Sc6AlGa3N10 (scandium aluminum gallium nitride) (space group Amm2) by r2SCAN meta-GGA → average distance from Al to its 6 nearest neighbors 2.158 angstrom
Sc4InAlGa2N8 (space group P2/m) by DFT (PBEsol) → average distance from Al to its 6 nearest neighbors 2.135 angstrom, average distance from Ga to its 6 nearest neighbors 2.191 angstrom